PBEsol run on CoPdSi₂ (space group P2₁), (100) slab, 9.2 Å film finished: surface energy = 1.12 J/m2
EAM (force field) run on WMo₂ (space group Cmmm), (010) slab, 6.7 Å film finished: surface energy = 2.46 J/m2
PET-OMat-S (machine-learned potential) run on θ-Al₂Cu (space group I4/mcm), (101) slab, 9.4 Å film finished: surface energy = 1.06 J/m2
MACE-MPA-0+D3(BJ) (machine-learned potential) run on rock-salt KCl, (001) slab, 15.6 Å film finished: surface energy = 0.24 J/m2; vs lab value: surface energy 0.11 J/m² (single crystal, (001) face, 298 K, in air, cleavage)
LDA run on CoCuGeSi (space group Pmn21), (010) surface, 16.9 Å film (remark: doubtful: it includes the strain energy of another functional's geometry) finished: surface energy = 1.90 J/m2
PET-OMat-S (machine-learned potential) run on Ag₃Sb (space group Pmmn), (100) slab, 9.6 Å film finished: surface energy = 0.44 J/m2
PBE run on Sn4As3 (space group R-3m), (10-11) surface, 7.2 Å film finished: surface energy = 0.44 J/m2
LAK run on ordered HgSe₀.₈Te₀.₂ (space group I-4m2), (100) slab, 8.8 Å film (remark: doubtful: it includes the strain energy of another functional's geometry) finished: surface energy = 0.15 J/m2
SevenNet-0 (machine-learned potential) run on CoFe (space group Cmmm), (100) surface, 9.9 Å film finished: surface energy = 2.66 J/m2
PET-OMat-S (machine-learned potential) run on TaPtAl₂ (space group Pmc2₁), (010) slab, 11.3 Å film finished: surface energy = 2.10 J/m2
SevenNet-l3i5 (machine-learned potential) run on TiO₂ (space group Pnma), (010) slab, 7.5 Å film finished: surface energy = 0.36 J/m2; vs lab value: TiO2 (rutile, P42/mnm): mean surface energy 2.2 J/m² (anhydrous surface)
vdW-DF-cx run on fcc Ti, (111) slab, 14.2 Å film (remark: doubtful: it includes the strain energy of another functional's geometry) finished: surface energy = 2.10 J/m2; vs lab value: Ti (phase not stated): mean surface energy 1.69 J/m² (at melting point)
PBEsol run on ordered PtS₀.₅Se₁.₅ (space group Cm), (010) slab, 3.7 Å film finished: surface energy = 0.68 J/m2
PET-OMat-S (machine-learned potential) run on beta-Y₂Si₂O₇, (110) slab, 5.4 Å film finished: surface energy = 1.01 J/m2
PBEsol run on AuInSn2 (space group P4/mmm), (110) surface, 4.8 Å film finished: surface energy = 0.50 J/m2
r2SCAN run on ordered Sc₀.₆In₀.₂Al₀.₂N (space group Imm2), (010) slab, 4.5 Å film finished: surface energy = 1.10 J/m2